Computed values

| formula | symmetry | system | theory | remark | result |
|---|---|---|---|---|---|
| oxygen vacancy in amorphous indium–gallium oxide (In:Ga atomic ratio 1:1) | - | mean over O sites coordinated by 2 In and 2 Ga | DFT-r2SCAN | a learned potential made the glass; not checked against measurements | energy relative to the average O site (charge +2) -0.14 eV |
| amorphous In-Zn oxide (In:Zn = 1:1) | - | In atom (bonded to 5 O; 3.94 Å from the defect) at an O vacancy holding two H (charge +2; as one H on metal and a hydroxyl; the missing O was bonded to 4 In; nearest metals In at 2.0 Å, In at 2.1 Å, In at 2.4 Å, In at 2.6 Å and In at 3.5 Å) | DFT-r2SCAN | not checked against measurements; a learned potential made the glass; without the cell's charged background, about 0.2 eV higher per unit of positive charge; with the core hole its sign may differ | initial-state In 1s binding-energy shift (relative to its element's mean in the defect-free film) 0.30 eV; initial-state In 1s binding-energy shift (relative to the same atom without the defect) 0.18 eV |
| bulk solid phase of AgCl | Fm-3m | etch reaction AgCl(s) + NH3(g) → AgCl(NH3)(g) | HSE06-D3(BJ)//r2SCAN+rVV10 | only r2SCAN+rVV10 has a lab check's verdict | overall reaction energy per atom removed 1.08 eV |
| amorphous InGaZnO4 (cooled at 270 K/ps) | - | Ga atom (neighbours O at 1.80, 1.81 and 1.90 Å; nearest metal Ga at 2.83 Å; 1.53 Å from the defect) with the most spin in its sphere at an O vacancy (charge +1; the missing O was bonded to 1 In and 2 Ga; nearest metals Ga at 1.5 Å, Ga at 1.7 Å, In at 2.4 Å, In at 3.4 Å and In at 3.7 Å) | LAK on r2SCAN geometries | a learned potential made the glass; this form is never the stable one in HSE06 | net s spin on the atom (in its PAW sphere) 0.066 electrons; net p spin on the atom (in its PAW sphere) 0.086 electrons; net d spin on the atom (in its PAW sphere) 0.007 electrons |
| cyclo[C(CH2CH3)CH2CH2CHCHCH] adsorbed on Mo(321) | - | - | detailed balance with unit sticking on r2SCAN+rVV10//rev-vdW-DF2 | the same calculation in rev-vdW-DF2 missed its lab check on binding energies | log10 of the desorption rate constant in s⁻¹ (200 °C) -17.7; log10 of the desorption rate constant in s⁻¹ (300 °C) -11.4; log10 of the desorption rate constant in s⁻¹ (400 °C) -6.9 |
| one Li atom on free-standing graphene with a single C vacancy | - | - | rev-vdW-DF2 on r2SCAN+rVV10 geometries | the same calculation in r2SCAN+rVV10 missed its lab check | binding energy (at its deepest site, against the free atom, positive if bound) 2.82 eV; energy relative to the free atom (at the transition state for passing through) -0.12 eV; energy relative to an adatom on the pristine sheet (at its deepest site) -1.51 eV; energy relative to an adatom on the pristine sheet (at the transition state for passing through) 1.19 eV |
| diamond cubic Si | Fd-3m | N on Si's site next to Zn on Si's site, in its lowest form at each charge | DD-r2SCAN | - | relaxation volume (charge 0) -22.1 Å³; slope of the formation energy with tensile biaxial strain in the (001) plane (charge 0, minimum over orientations) 131 meV/%; slope of the formation energy with tensile biaxial strain in the (001) plane (charge 0, maximum over orientations) 194 meV/%; slope of the formation energy with tensile strain under uniaxial stress along [110] (charge 0, minimum over orientations) 50 meV/%; slope of the formation energy with tensile strain under uniaxial stress along [110] (charge 0, maximum over orientations) 132 meV/% |
| gas-phase reaction BCl2(StBu) → BCl2(SH) + Me2C=CH2 | - | - | PBE0-D3(BJ) | not checked against measurements | reaction enthalpy at 298 K 85.0 kJ/mol; reaction entropy at 298 K and 1 bar 185 J/(mol K) |
| ordered inverse spinel Zn2SnO4 | P4122, No. 91 | strontium incorporated on the tin sublattice (Sr(Sn)) | DFT-r2SCAN | - | Bader charge of the Sr atom (defect charge 0) 1.54 e; Bader charge of the Sr atom (defect charge -2) 1.54 e |
| gas-phase dissociation ScCl2(SMe)⁺ → ScCl(SMe) + Cl⁺ | - | - | ωB97M-V//ωB97X-D3(BJ) | not checked against measurements | dissociation energy at 0 K 9.31 eV |
| an O vacancy near the interface of orthorhombic Hf0.5Zr0.5O2(100) on amorphous SiO2 | - | 1.8 Å into the orthorhombic Hf0.5Zr0.5O2 from interface 2, at a site bonded to 1 Hf + 2 Zr | DFT-HSE06 | one site in one model; shallow levels aren't counted | stable charge with the Fermi level at the VBM of orthorhombic Hf0.5Zr0.5O2 2 e; stable charge with the Fermi level at the CBM of orthorhombic Hf0.5Zr0.5O2 -2 e |
| zinc-blende InP | F-43m, No. 216 | carbon incorporated on the phosphorus sublattice (C(P)), charge state -1 | PBEsol (partly with r2SCAN force constants) + T-matrix | not checked against measurements; the defect's scattering is probably a little low; a weak resonance can come from the cell's size | resonant phonon-scattering frequency 2.8 THz |
| zinc blende GaN with Y on 8.33% of the cation sites | - | stress-free, one quasi-random Ga44Y4N48 cell | DFT (LDA) | not checked against measurements | energy relative to the wurtzite phase 22.2 meV per formula unit |
| Langmuir–Hinshelwood step cyclo[C(C(CH)(CH3))CHCHC(CH2)CHCH](a) + O(a) → cyclo[C(C(C)(CH3))CHCHC(CH2)CHCH](a) + OH(a) over Ru(0001) | - | - | harmonic transition-state theory on RPBE//rev-vdW-DF2 | - | log10 of the forward rate constant in s⁻¹ (200 °C, per site at unit coverages) -0.2; log10 of the forward rate constant in s⁻¹ (300 °C, per site at unit coverages) 2.1; log10 of the forward rate constant in s⁻¹ (400 °C, per site at unit coverages) 3.8; log10 of the backward rate constant in s⁻¹ (300 °C, per site at unit coverages) 4.5 |
| hydroxylated α-cristobalite SiO2(101) with 4.9 single silanols per nm² | - | reaction O-MoCl4* + GeH4 → O-MoHCl3* + GeH3Cl (ligand swap with a co-reactant; following O-H* + MoCl5 → O-MoCl4* + HCl; the grafted Mo is bonded to one O of the surface), surface supercell of 1.63 nm² | r2SCAN+rVV10 | - | zero-point correction to the activation barrier (from the adsorbed state) 0.00 eV; zero-point correction to the transition-state energy (relative to the separated reactants) 0.05 eV; zero-point correction to the adsorption energy before reaction 0.05 eV; zero-point correction to the reaction energy (from the separated reactants to the separated products) 0.03 eV |
| an extra Cl atom in amorphous WN | - | in one cell, at the most stable site, with nearby atoms W 2.40, W 2.40, N 2.52, N 2.68, W 3.05 Å away, without zero-point energy | PBEsol on rescaled r2SCAN geometries | not checked against measurements; the glass itself settled at a site, which makes this unsure; a most stable site has a host atom moved to another place, and a lower one may have been missed; a learned potential made the glass | solution energy at the most stable site (per atom, from Cl2 gas) -0.08 eV |